DFT results

We ran rev-vdW-DF2 on the reaction Sc(acac)* → Sc(CH3C(O)CHC(CH2)O)* + H* on Al/Sc-terminated Al3Sc(111) (acac: acetylacetonate) and found that its breaking C-H bond distance at the TS is 1.49 Å, its ν_imag of the transition state (magnitude, slab frozen) is 941 cm-1, its q_ads(TS), net Bader charge is -0.17 e and its change in forward activation energy on including zero-point energy is -0.17 eV.

We ran rev-vdW-DF2 on the reaction Ru(EtCp)(dmpd)* → Ru(CH3C(CH2)CHC(CH2)CH2)(EtCp)* + H* on Ru(10-15) (dmpd: 2,4-dimethylpentadienyl) (remark: the barrier may be far too high, as the path may not begin at the reactant's lowest pose) and found that its breaking C-H bond distance at the TS is 1.41 Å, its ν_imag of the transition state (magnitude, slab frozen) is 833 cm-1, its q_ads(TS), net Bader charge is -0.40 e and its change in forward activation energy on including zero-point energy is -0.13 eV.

When the loss of one H atom from adsorbed CH3N(C)CH2CCH2 to the Ni(111) surface, leaving CH3N(C)CH2CCH* and H* is calculated with rev-vdW-DF2, the breaking C-H bond distance at the TS is 1.24 Å, the ν_imag of the transition state (magnitude, slab frozen) is 219 cm-1, the q_ads(TS), net Bader charge is -0.72 e and the change in forward activation energy on including zero-point energy is -0.07 eV.

We ran rev-vdW-DF2 on CHCHCHCHCHCC* + O* → CCHCHCHCHCC* + OH* on Mo(110) and found that its breaking C-H bond distance at the TS is 1.49 Å, its d(H–O) at the transition state for the incipient bond is 1.23 Å, its ν_imag of the transition state (magnitude, slab frozen) is 1407 cm-1, its q_ads(TS), net Bader charge is -3.44 e and its change in forward activation energy on including zero-point energy is -0.11 eV.